Calculated properties

TaN (P-6m2), cleavage on the (01-12) plane, WC-type structure, cut between atomic planes 0.42 Å apart, with N outermost on one side and Ta on the other
functional: PBEsol on rescaled r²SCAN geometries
remark: not checked against measurements
relaxed W_sep (1×1 cell, total for the two surfaces): 6.95 J/m²
unrelaxed work of separation (both surfaces combined): 8.91 J/m²
σ_max of the rigid traction–separation curve (estimated at the r²SCAN peak position): 71.6 GPa

baddeleyite-type hafnium oxide, pair made of a carbon substitutional on oxygen and a barium substitutional on hafnium (C_{O}–Ba_{Hf}), charge +1, spin 1/2, on the O site with 3 Hf at a mean 2.08 Å, about C1 symmetry, nucleus: Ba with 8 O at 2.37 to 3.33 Å, part of the defect, 3.08 Å from the atom with the most spin
functional: PBEsol on HSE06 geometries
remark: this charge is never the stable one; the isotropic part lacks core polarization
isotropic ¹³⁷Ba hyperfine coupling a: 13.0 MHz
anisotropic ¹³⁷Ba hyperfine parameter b (A∥ = a + 2b): 6.17 MHz